Q: What does r2SCAN give for orthorhombic lanthanum molybdenum oxide LaMoO3 in Pnma, orthorhombic?
A: The ΔE_f is -2.81 eV atom⁻¹.

Q: What does SCAN give for trigonal AlSiTe3 in P-31m, trigonal?
A: The ΔE_f is -0.29 eV atom⁻¹.

Q: What does r²SCAN+rVV10 give for rhombohedral gold sulfide Au4S in R-3m, rhombohedral?
A: The ΔE_f is 0.04 eV atom⁻¹.

Q: What does r2SCAN give for tetragonal holmium copper oxide Ho2CuO4 in I4/mmm, tetragonal?
A: The ΔE_f is -3.01 eV atom⁻¹.

Q: What does r²SCAN+U give for La4Cr4O11 in Pm?
A: The ΔE_f is -3.07 eV atom⁻¹.

Task: estimate the r²SCAN+U result for TiNb2O4 in C2/m.
Answer: ΔE_f -2.71 eV atom⁻¹

Q: What does r2SCAN give for triclinic niobium germanide NbGe5 in P-1, triclinic (no spin)?
A: The ΔE_f is -0.04 eV atom⁻¹.

Q: What does r²SCAN+rVV10 give for orthorhombic copper platinum selenide CuPtSe2 in Immm, orthorhombic?
A: The ΔE_f is -0.20 eV atom⁻¹.